formula  symmetry  system  theory  remark  result
Ba2AlNbO6  Fm-3m  -  SevenNet-l3i5 (machine-learned potential)  -  enthalpy of formation -2.88 eV atom⁻¹
Hf3Zr3PtSb2  P-62m  -  r2SCAN  -  mean atomic volume 21.5 Å3/atom
TiMo3Se6Te2  Imm2  -  r2SCAN+D3(BJ)  -  enthalpy of formation -0.70 eV atom⁻¹
1T-HfS2  -  uniaxial strain ∥ [0001]: -2%  vdW-DF-C09  -  CBM effective mass 0.54 mₑ
C4H9P7  P21/m  -  MS0  -  density of states within about 0.4 eV of the Fermi energy 0.078 states/eV per atom
Ti2WAl2  C2/m  -  r2SCAN  -  enthalpy of formation -0.27 eV atom⁻¹
Co5NiAl6  Cmmm  with the lattice vectors of Ru5NiAl6  PBEsol  -  density of states within about 0.4 eV of the Fermi energy 0.596 states/eV per atom; spin polarisation near the Fermi level 11.04 %; largest single-site spin moment (m_max) 0.488 Bohr magnetons
C4H10N4O2  P-1  at 4 GPa  r2SCAN+rVV10  -  harmonic average of the effective mass of holes over crystal directions 6.211 mₑ
C13H10N4Te5  C2  -  RS-DDH  -  computed direct band gap 2.500 eV
ordered Hf2In0.5Ga0.5C  R-3m  -  vdW-DF  -  density of states within about 0.2 eV of the Fermi energy 0.267 states/eV per atom
C2Cl4N3P  Cmcm  -  r2SCAN+D4  doubtful: it includes the strain energy of another functional's geometry  enthalpy of formation -0.32 eV atom⁻¹
SnMoSe4  C2/m  -  LDA  -  mean atomic volume 22.8 Å3/atom